First-principles data

Formula; System; Method; Remark; d_min(In–X), X = any neighbouring atom [Å]
an extra In atom in amorphous LaAlO3; charge 0, mean over cells' lowest sites; DFT (r2SCAN); "this method missed its lab check; a learned potential made the glass; charge or spin leaves the guest in some cells"; 2.25